r²SCAN run on Pt5Pd [C2/m] (remark: without LO-TO splitting) finished: highest optical phonon frequency at Γ = 204 1/cm
PBEsol run on PtAg2F6 [R-3], +1.5% shear strain between [1-100] and [0001] (remark: without LO-TO splitting) finished: highest optical phonon frequency at Γ = 555 1/cm
r²SCAN run on L12 Ru3Nb (remark: without LO-TO splitting) finished: highest optical phonon frequency at Γ = 201 1/cm
r²SCAN run on Ga5As2Sb3 [R-3m] (remark: without LO-TO splitting) finished: highest optical phonon frequency at Γ = 155 1/cm
HSE06 run on Al2CoY [Cmcm], +1% uniaxial strain along [100] (remark: without LO-TO splitting) finished: highest optical phonon frequency at Γ = 344 1/cm
PBEsol run on PdCoMn4Mo6 [I4/mmm], on the lattice of V6Mn4CoPd (remark: without LO-TO splitting) finished: highest optical phonon frequency at Γ = 371 1/cm
rVV10 run on GaSeI [C2/m] (remark: without LO-TO splitting) finished: highest optical phonon frequency at Γ = 259 1/cm
PET-MAD-S 1.6 (machine-learned potential) run on In2NaCsSi2 [P4mm] (remark: without LO-TO splitting) finished: highest optical phonon frequency at Γ = 263 1/cm